When a P_i center in AlTiN2 (I41/amd) (P takes a site of N and pushes that atom out, under 1 bar of P2, if no compound forms) is calculated with r2SCAN (remark: not checked against measurements; the small cell strains the interstitial, raising its energy), the base-10 logarithm of the solid solubility of phosphorus at 100 °C in atoms per matrix atom is -96.1, the base-10 logarithm of the solid solubility of phosphorus at 400 °C in atoms per matrix atom is -55.5 and the base-10 logarithm of the solid solubility of phosphorus at 800 °C in atoms per matrix atom is -36.6.
When a P_i center in tantalum mononitride (P-62m) (P takes a site of N and pushes that atom out, under 1 bar each of PH3 and H2, if no compound forms) is calculated with PBEsol on rescaled r²SCAN geometries (remark: not checked against measurements; the small cell strains the interstitial, raising its energy), the base-10 logarithm of the solid solubility of phosphorus at 100 °C in atoms per matrix atom is -61.1, the base-10 logarithm of the solid solubility of phosphorus at 400 °C in atoms per matrix atom is -33.6 and the base-10 logarithm of the solid solubility of phosphorus at 800 °C in atoms per matrix atom is -20.7.